First-principles data

When B2N4Sr3 in Pm-3m, #221 is calculated with AMSET without the carriers' screening of phonons (r2SCAN's bands fitted to HSE06's, with spin-orbit coupling), the share of polar phonons in the pure crystal's scattering of holes at 600 K is 99 %, the ratio of the best axis's peak power factor with holes at 600 K by AMSET to the worst axis's at that doping is 1.0, the peak power factor with holes at 600 K by AMSET along the best axis is 3.1 μW/(cm K²), the conductivity with 10¹⁹ holes per cm³ at 600 K by AMSET is 4 S/cm and the mobility with 10¹⁹ holes per cm³ at 600 K by AMSET is 2 cm²/(V s). We ran AMSET without the carriers' screening of phonons (r2SCAN's bands fitted to HSE06's, with spin-orbit coupling) on CdHgMg2Se4 in I-42m, #121 and found that its share of polar phonons in the pure crystal's scattering of holes at 600 K is 96 %, its ratio of the best axis's peak power factor with holes at 600 K by AMSET to the worst axis's at that doping is 1.5, its peak power factor with holes at 600 K by AMSET along the best axis is 7.9 μW/(cm K²), its conductivity with 10¹⁹ holes per cm³ at 600 K by AMSET is 8 S/cm and its mobility with 10¹⁹ holes per cm³ at 600 K by AMSET is 5 cm²/(V s).